[r²SCAN] TbRuGe (#62): imaginary part of the dielectric constant due to interband transitions at 3 eV = 14, imaginary part of the dielectric constant due to interband transitions at 5 eV = 10
[r²SCAN] Ba₄AgBi₃O₁₂ (#229): imaginary part of the dielectric constant due to interband transitions at 0.5 eV = 19, imaginary part of the dielectric constant due to interband transitions at 0.75 eV = 7.4, imaginary part of the dielectric constant due to interband transitions at 1 eV = 5.4, imaginary part of the dielectric constant due to interband transitions at 1.25 eV = 7.3, imaginary part of the dielectric constant due to interband transitions at 1.5 eV = 4.6, imaginary part of the dielectric constant due to interband transitions at 2 eV = 3.2
[r²SCAN] Ba₂Pt₃AuSi₄ (#115): imaginary part of the dielectric constant due to interband transitions at 3 eV = 6.6, imaginary part of the dielectric constant due to interband transitions at 5 eV = 6.8
[r²SCAN] Sr₃In₄Ge₂ (#12): imaginary part of the dielectric constant due to interband transitions at 0.5 eV = 14, imaginary part of the dielectric constant due to interband transitions at 0.75 eV = 12, imaginary part of the dielectric constant due to interband transitions at 1 eV = 12, imaginary part of the dielectric constant due to interband transitions at 1.25 eV = 14, imaginary part of the dielectric constant due to interband transitions at 1.5 eV = 21, imaginary part of the dielectric constant due to interband transitions at 2 eV = 29
[r²SCAN+rVV10] SrLa₄Y₃Se₈ (#166): imaginary part of the dielectric constant due to interband transitions at 3 eV = 1.1, imaginary part of the dielectric constant due to interband transitions at 5 eV = 6.6
[r²SCAN] YNi₄Au (#216): imaginary part of the dielectric constant due to interband transitions at 3 eV = 8.4, imaginary part of the dielectric constant due to interband transitions at 5 eV = 6.1
[r²SCAN] Sr₃Ag₂ (#127): imaginary part of the dielectric constant due to interband transitions at 3 eV = 3.3, imaginary part of the dielectric constant due to interband transitions at 5 eV = 2.4
[r²SCAN] YAl2Sn2 (Cmcm): imaginary part of the dielectric constant due to interband transitions at 3 eV = 14, imaginary part of the dielectric constant due to interband transitions at 5 eV = 4.8
[r²SCAN] VFeNiGa (#119): imaginary part of the dielectric constant due to interband transitions at 0.5 eV = 42, imaginary part of the dielectric constant due to interband transitions at 0.75 eV = 39, imaginary part of the dielectric constant due to interband transitions at 1 eV = 30, imaginary part of the dielectric constant due to interband transitions at 1.25 eV = 25, imaginary part of the dielectric constant due to interband transitions at 1.5 eV = 27, imaginary part of the dielectric constant due to interband transitions at 2 eV = 28
[r²SCAN] Nb₂C (#60): imaginary part of the dielectric constant due to interband transitions at 3 eV = 16, imaginary part of the dielectric constant due to interband transitions at 5 eV = 12
[r²SCAN] Hf₄ZrC₄ (#87): imaginary part of the dielectric constant due to interband transitions at 3 eV = 10, imaginary part of the dielectric constant due to interband transitions at 5 eV = 7.6
[r²SCAN] LaCoNi₂ (#166): imaginary part of the dielectric constant due to interband transitions at 0.5 eV = 56, imaginary part of the dielectric constant due to interband transitions at 0.75 eV = 43, imaginary part of the dielectric constant due to interband transitions at 1 eV = 29, imaginary part of the dielectric constant due to interband transitions at 1.25 eV = 28, imaginary part of the dielectric constant due to interband transitions at 1.5 eV = 26, imaginary part of the dielectric constant due to interband transitions at 2 eV = 21
[r²SCAN] CaPd₄Pt₂ (#139): imaginary part of the dielectric constant due to interband transitions at 3 eV = 11, imaginary part of the dielectric constant due to interband transitions at 5 eV = 5.8
[r²SCAN] Sr2CuH6 (I4/mmm): imaginary part of the dielectric constant due to interband transitions at 3 eV = 1.5, imaginary part of the dielectric constant due to interband transitions at 5 eV = 2.4
[r²SCAN] Y₃RhB₇ (#63): imaginary part of the dielectric constant due to interband transitions at 3 eV = 11, imaginary part of the dielectric constant due to interband transitions at 5 eV = 8.0
[r²SCAN] TiP₂ (#140): imaginary part of the dielectric constant due to interband transitions at 0.5 eV = 0.34, imaginary part of the dielectric constant due to interband transitions at 0.75 eV = 6.9, imaginary part of the dielectric constant due to interband transitions at 1 eV = 18, imaginary part of the dielectric constant due to interband transitions at 1.25 eV = 18, imaginary part of the dielectric constant due to interband transitions at 1.5 eV = 17, imaginary part of the dielectric constant due to interband transitions at 2 eV = 20
[r²SCAN] Hf₄Ga₃ (#191): imaginary part of the dielectric constant due to interband transitions at 0.5 eV = 24, imaginary part of the dielectric constant due to interband transitions at 0.75 eV = 33, imaginary part of the dielectric constant due to interband transitions at 1 eV = 40, imaginary part of the dielectric constant due to interband transitions at 1.25 eV = 41, imaginary part of the dielectric constant due to interband transitions at 1.5 eV = 32, imaginary part of the dielectric constant due to interband transitions at 2 eV = 23
[r²SCAN] PtGa (#194): imaginary part of the dielectric constant due to interband transitions at 3 eV = 12, imaginary part of the dielectric constant due to interband transitions at 5 eV = 10
[r²SCAN] Ti₂Mn₂Sn (#65): imaginary part of the dielectric constant due to interband transitions at 0.5 eV = 59, imaginary part of the dielectric constant due to interband transitions at 0.75 eV = 48, imaginary part of the dielectric constant due to interband transitions at 1 eV = 35, imaginary part of the dielectric constant due to interband transitions at 1.25 eV = 30, imaginary part of the dielectric constant due to interband transitions at 1.5 eV = 21, imaginary part of the dielectric constant due to interband transitions at 2 eV = 17
[r²SCAN] SrCo₃Si₇ (#167): imaginary part of the dielectric constant due to interband transitions at 0.5 eV = 18, imaginary part of the dielectric constant due to interband transitions at 0.75 eV = 17, imaginary part of the dielectric constant due to interband transitions at 1 eV = 15, imaginary part of the dielectric constant due to interband transitions at 1.25 eV = 23, imaginary part of the dielectric constant due to interband transitions at 1.5 eV = 22, imaginary part of the dielectric constant due to interband transitions at 2 eV = 21
[r²SCAN] Ca₂Pt₆SiB (#166): imaginary part of the dielectric constant due to interband transitions at 3 eV = 11, imaginary part of the dielectric constant due to interband transitions at 5 eV = 5.8
[r²SCAN] La₂PdSn₃ (#8): imaginary part of the dielectric constant due to interband transitions at 3 eV = 14, imaginary part of the dielectric constant due to interband transitions at 5 eV = 8.4
[r²SCAN] Mg₅Pt (#63): imaginary part of the dielectric constant due to interband transitions at 0.5 eV = 118, imaginary part of the dielectric constant due to interband transitions at 0.75 eV = 78, imaginary part of the dielectric constant due to interband transitions at 1 eV = 51, imaginary part of the dielectric constant due to interband transitions at 1.25 eV = 33, imaginary part of the dielectric constant due to interband transitions at 1.5 eV = 23, imaginary part of the dielectric constant due to interband transitions at 2 eV = 11
[r²SCAN] RbAu₃Tl₄ (#123): imaginary part of the dielectric constant due to interband transitions at 3 eV = 10, imaginary part of the dielectric constant due to interband transitions at 5 eV = 3.7